DFT results

MgCd2Hg3S6 (Cm) | PBEsol+D3(BJ) (remark: doubtful: it includes the strain energy of another functional's geometry) | ΔE_mix vs. R3m CdHgS₂ and R3m MgHgS₂: 0.593 meV/atom
Mg2CdHg3S6 (Cm) | SCAN (remark: doubtful: it includes the strain energy of another functional's geometry) | ΔE_mix vs. R3m CdHgS₂ and R3m MgHgS₂: -0.241 meV/atom